We ran r2SCAN meta-GGA on Zr4NiPd (Cmmm) and found that its Zr 4d contribution to N(E_F) in states per eV per Zr atom is 0.68, its Ni 3d contribution to N(E_F) in states per eV per Ni atom is 0.56 and its Pd 4d contribution to N(E_F) in states per eV per Pd atom is 0.24.

We ran r²SCAN+U on LaFeTeO6 (P-31c) and found that its m_e* (∥ ab) is 7.5 m0.

We ran r2SCAN meta-GGA on CCr₂Ru (#160) and found that its ρλ along the worst axis is 21.5 ×10⁻¹⁶ Ω m².

When AsMg₂MnO₆ (#1) is calculated with r²SCAN+U, the mean atomic volume is 9.8 Å³ per atom.